| crystal | symmetry | system | functional | remark | result |
|---|---|---|---|---|---|
| NiRuSi2(001) slab | P21, no. 4 | 9.1 Å film | DFT-PBEsol | - | mean distance to the nearest neighbour 2.353 Å; distance between the film's outermost nuclei 7.544 Å; shortest distance between two atoms 2.331 Å |
| rutile-type SiO2(100) slab | - | 19.0 Å film | DFT-PBE | - | mean distance to the nearest neighbour 1.761 Å; distance between the film's outermost nuclei 18.75 Å; shortest distance between two atoms 1.699 Å |
| anatase-type ZrO2(100) slab | - | 6.0 Å film | DFT-PBE | - | mean distance to the nearest neighbour 2.005 Å; distance between the film's outermost nuclei 4.749 Å; shortest distance between two atoms 1.946 Å |
| SnTe | R-3m, no. 166 | sheet, 2 layers | rev-vdW-DF2 | - | mean distance to the nearest neighbour 2.957 Å; height between the outermost atoms 13.75 Å; mean spacing of the layers 8.356 Å |
| CdHgZnTe3 | Cm | (010) surface, 9.2 Å film | DFT-PBE | - | mean distance to the nearest neighbour 2.708 Å; distance between the film's outermost nuclei 7.426 Å; shortest distance between two atoms 2.621 Å |
| TiSi | Cmmm | (100) surface, 7.3 Å film | DFT-PBE | - | mean distance to the nearest neighbour 2.635 Å; distance between the film's outermost nuclei 5.515 Å; shortest distance between two atoms 2.601 Å |
| orthorhombic PtGe(100) slab | - | 11.4 Å film | DFT (LDA) | - | mean distance to the nearest neighbour 2.460 Å; distance between the film's outermost nuclei 10.53 Å; shortest distance between two atoms 2.417 Å |
| NbSSe | P-3m1, no. 164 | sheet, 2 layers | PBE+D3(BJ) | - | mean distance to the nearest neighbour 2.507 Å; height between the outermost atoms 9.259 Å; mean spacing of the layers 5.941 Å |
| Fe2CaPAs(100) slab | I4mm, no. 107 | 7.8 Å film | DFT-PBE | doubtful | mean distance to the nearest neighbour 2.332 Å; distance between the film's outermost nuclei 6.344 Å; shortest distance between two atoms 2.092 Å |
| NiPdSi2(001) slab | P21/m, no. 11 | 11.7 Å film | DFT-PBEsol | - | mean distance to the nearest neighbour 2.307 Å; distance between the film's outermost nuclei 10.45 Å; shortest distance between two atoms 2.262 Å |
| SnSiC2(10-10) slab | P63mc, no. 186 | 5.8 Å film | DFT-PBE | - | mean distance to the nearest neighbour 1.894 Å; distance between the film's outermost nuclei 4.793 Å; shortest distance between two atoms 1.743 Å |
| GaMnNi2 | - | (100) film, about 8 Å thick ({110} on the underlying tetragonal axes), with Re for the outermost Mn | DFT-PBEsol | - | mean distance to the nearest neighbour 2.465 Å; height between the outermost atoms 5.899 Å; distance from a replaced site to the nearest atom of the rest of the film 2.478 Å |
| TiZrN2(11-20) slab | R-3m, no. 166 | 7.8 Å film | DFT-r2SCAN | - | mean distance to the nearest neighbour 2.068 Å; distance between the film's outermost nuclei 6.161 Å; shortest distance between two atoms 1.973 Å |
| CdCu2Zr(110) slab | Fm-3m, no. 225 | 4.5 Å film | DFT-PBE | - | mean distance to the nearest neighbour 2.745 Å; distance between the film's outermost nuclei 2.891 Å; shortest distance between two atoms 2.682 Å |
| ZrSn2S3Se3 | Cm | sheet, 1 layer | r2SCAN+D3(BJ) | - | mean distance to the nearest neighbour 2.599 Å; height between the outermost atoms 3.239 Å; lattice constant a 3.742 Å; lattice constant b 19.52 Å |
| HgS | - | (110) film, about 12 Å thick, with Se for the outermost S | DFT-PBEsol | - | mean distance to the nearest neighbour 2.509 Å; height between the outermost atoms 11.07 Å; distance from a replaced site to the nearest atom of the rest of the film 2.590 Å |